Computed values

rubidium calcium trichloride(1 0 0) (space group I4/mcm), 7.4 Å thick film / r2SCAN / mean distance to the nearest neighbour: 2.778 Å / distance between the film's outermost nuclei: 6.505 Å / shortest distance between two atoms: 2.590 Å